DFT results

r²SCAN+rVV10 gives RbSO2Br in Pmmn an elastic constant (C44) of 5.9 GPa, an elastic constant (C55) of 1.2 GPa and an elastic constant (C66) of 6.0 GPa.
r²SCAN+rVV10 predicts that La4BiAsSe2 in P2/m has an elastic constant (C44) of 56.3 GPa, an elastic constant (C55) of 55.3 GPa, an elastic constant (C66) of 40.1 GPa, an elastic constant (C15) of -24.0 GPa, an elastic constant (C25) of 22.7 GPa and an elastic constant (C35) of 0.0 GPa.
r²SCAN+rVV10 gives PdSnSe4 in P2/m an elastic constant (C46) of -6.6 GPa.
r²SCAN gives La2ZnRuO6 in R-3 an elastic constant (C15) of -1.5 GPa.
r²SCAN+rVV10 gives La3GaSb in P2_1/m an elastic constant (C46) of 2.1 GPa.
r²SCAN gives Y2PdSi2 in C2/m an elastic constant (C11) of 174 GPa, an elastic constant (C12) of 82.0 GPa, an elastic constant (C13) of 66.0 GPa, an elastic constant (C22) of 187 GPa, an elastic constant (C23) of 56.6 GPa and an elastic constant (C33) of 181 GPa.
r²SCAN+U gives K3Ni2O4 in P2_1/m an elastic constant (C11) of 67.6 GPa, an elastic constant (C12) of 28.0 GPa, an elastic constant (C13) of 40.8 GPa, an elastic constant (C22) of 118 GPa, an elastic constant (C23) of 20.3 GPa and an elastic constant (C33) of 80.0 GPa.
r²SCAN+U+rVV10 gives C7H10CoN2O11 in P-1 an elastic constant (C44) of 25.1 GPa, an elastic constant (C55) of 6.6 GPa, an elastic constant (C66) of 13.7 GPa, an elastic constant (C14) of 0.4 GPa, an elastic constant (C15) of 1.0 GPa and an elastic constant (C16) of 1.7 GPa.